Simulation summary

* CuAl₂ in I4/mcm, #140, randomly placed Al atoms on Cu sites, 6.2 per 100 lattice sites, or 19% of the Cu sites: DFT (PBEsol) root-mean-square displacement of the atoms from their lattice sites 0.09 Å, largest principal strain against the perfect crystal at equal volume (in any cell, uncertain by up to 2 points) 0.5 %
* gaseous InFI2⁺, doublet, cation of: fluorodiiodoindium: ωB97X-D3(BJ) Hirshfeld charge on the In atom 0.81 e, Hirshfeld charge on the F atom -0.27 e, Hirshfeld charge on each I atom 0.23 e, Hirshfeld spin population on the In atom 0.01, Hirshfeld spin population on the F atom 0.00, Hirshfeld spin population on each I atom 0.49
* 2H-MoSe2 in P63/mmc, N on Se's site: DD-RSH-CAM distance from the N atom to its nearest neighbour, Mo (charge -1) 1.99 Å, displacement of the N atom from the lattice site (charge -1) 0.69 Å
* amorphous indium gallium zinc oxide with an atomic ratio of In:Ga:Zn = 1:3:2, Ga atom (neighbours O at 1.80, 1.82 and 1.85 Å; H at 1.67 Å; nearest metal Ga at 2.83 Å; 1.67 Å from the defect) at an O vacancy holding one H (charge +1; as H on metal; the missing O was bonded to 2 Ga and 1 Zn; nearest metals Ga at 2.0 Å, Ga at 2.0 Å, Zn at 2.9 Å, Ga at 3.2 Å and Ga at 3.3 Å): r2SCAN meta-GGA (remark: not checked against measurements; a learned potential made the glass; without the cell's charged background, about 0.2 eV higher per unit of positive charge; with the core hole its sign may differ) initial-state Ga 1s binding-energy shift (relative to its element's mean in the defect-free film) 0.80 eV, initial-state Ga 1s binding-energy shift (relative to the same atom without the defect) 0.76 eV
* ordered In₀.₁₂₅Al₀.₈₇₅N in Cm, #8, point defect Crᵢ, an ordered alloy: r2SCAN meta-GGA (remark: this charge state isn't settled) distance from the Cr atom to its nearest neighbour, N (charge +2) 2.03 Å, distance from the Cr atom to its nearest neighbour, N (charge +1) 2.14 Å
* Br atom loss from gaseous ScOBr to form ScO: r²SCAN-D4//ωB97X-D3(BJ) (remark: not checked against measurements) bond dissociation energy at 0 K 4.26 eV
* Ru in P6₃/mmc, #194, in shear on (10-10) along [0001], other stresses relaxed: r2SCAN meta-GGA shortest Ru-Ru distance (among the unstrained crystal's neighbours, at the highest stress) 2.52 Å, longest Ru-Ru distance (among the unstrained crystal's neighbours, at the highest stress) 2.93 Å
* In-Zn-O in the amorphous phase (In:Zn at. ratio 1:5), O atom (bonded to 1 In and 3 Zn; 3.14 Å from the defect) at an O vacancy (charge 0; the missing O was bonded to 4 Zn; nearest metals Zn at 1.5 Å, Zn at 1.8 Å, Zn at 2.0 Å, Zn at 2.4 Å and Zn at 3.2 Å): LAK on r²SCAN geometries (remark: such values missed their lab check; a learned potential made the glass) quadrupole coupling C_Q of ¹⁷O 0.98 MHz
* the gas-phase reaction V(OEt)4 + H2O → V(OH)(OEt)3 + EtOH: PBE0-D3(BJ) magnitude of the transition state's imaginary frequency 974 cm-1, O-H distance in the transition state (breaking bond) 1.210 Å, V-O distance in the transition state (breaking bond) 1.983 Å, O-H distance in the transition state (forming bond) 1.192 Å, V-O distance in the transition state (forming bond) 2.034 Å
* amorphous Ga-Zn oxide (Ga:Zn = 1:5), Zn atom (bonded to 4 O; 3.85 Å from the defect) at an O vacancy holding one H (charge -1; as H on metal; the missing O was bonded to 4 Zn; nearest metals Zn at 1.4 Å, Zn at 1.6 Å, Zn at 1.8 Å, Zn at 2.2 Å and Zn at 3.6 Å): r2SCAN meta-GGA (remark: not checked against measurements; a learned potential made the glass; metals trap two of the electrons, and in HSE06 such forms are almost never as stable as charge +1; without the cell's charged background, about 0.2 eV higher per unit of positive charge; with the core hole its sign may differ) initial-state Zn 1s binding-energy shift (relative to its element's mean in the defect-free film) 0.39 eV, initial-state Zn 1s binding-energy shift (relative to the same atom without the defect) 0.10 eV
* W(NtBu)2(NMe2)2 adsorbed on bare NiSi(010), in the setting Pnma, whose b is the shortest axis, coverage 0.44 per nm², intact: rev-vdW-DF2 (remark: not checked against measurements; partly dissociated, with a bond stretched by over 18%; the thin slab distorts; the surface is metastable, as it has a lower form) adsorption energy (negative if bound) -3.19 eV
* m-ZrO₂ (space group P21/c) with substitutional Al at 6.25% and Y at 6.25% of cation sites plus charge-compensating vacancies at 3.12% of O sites, stress-free, one quasi-random Zr28Al2Y2O62 cell: r2SCAN meta-GGA mean static permittivity (at fixed strain) 19.4, lowest principal static permittivity (at fixed strain) 16.8, middle principal static permittivity (at fixed strain) 20.1, highest principal static permittivity (at fixed strain) 21.3
* Si(100)-(2×1), with one H on each dimer atom, etch step (*Si)2(*SiH)SiH + MeOH(g) → (*Si)2(*SiH)Si(OCH3) + H2(g) (MeOH replacing H), 1.18 nm² cell: r²SCAN+rVV10 zero-point correction to the activation barrier (from the adsorbed state) -0.11 eV, zero-point correction to the transition-state energy (relative to the separated reactants) -0.08 eV, zero-point correction to the adsorption energy before reaction 0.03 eV, zero-point correction to the reaction energy (from the separated reactants to the separated products) -0.18 eV
* theta-Al₂O₃, point defect Naᵢ, in the lowest form on its migration path: HSE06 hybrid DFT (remark: a rival form or path lies close; not checked against measurements) lowest principal value of the elastic dipole (positive if it expands the crystal) (charge +1, Fermi level at the valence band top) 3.2 eV, middle principal value of the elastic dipole (positive if it expands the crystal) (charge +1, Fermi level at the valence band top) 16.3 eV, highest principal value of the elastic dipole (positive if it expands the crystal) (charge +1, Fermi level at the valence band top) 21.4 eV
* pyrite-type SiP₂ in Pa3̄, #205, r2SCAN structure: r²SCAN + Boltzmann transport with a constant mean free path (remark: not checked against measurements) transverse orbital magnetoresistance Δρ/ρ (averaged over three axes, with field times mean free path at 100 T nm) 1.7 %, transverse orbital magnetoresistance Δρ/ρ (averaged over three axes, with field times mean free path at 1000 T nm) 89 %, longitudinal orbital magnetoresistance Δρ/ρ (averaged over three axes, with field times mean free path at 100 T nm) 0.41 %, longitudinal orbital magnetoresistance Δρ/ρ (averaged over three axes, with field times mean free path at 1000 T nm) 5.7 %
* amorphous indium gallium zinc oxide with an atomic ratio of In:Ga:Zn = 4:1:1, In atom (bonded to 6 O; 4.00 Å from the defect) at an O vacancy holding one H (charge +1; as H on metal; the missing O was bonded to 1 In and 2 Ga; nearest metals Ga at 1.8 Å, In at 2.3 Å, Ga at 2.7 Å, In at 3.6 Å and In at 3.6 Å): HSE06 on r²SCAN geometries (remark: such values missed their lab check, which had only other elements; a learned potential made the glass) quadrupole coupling C_Q of ¹¹⁵In 179 MHz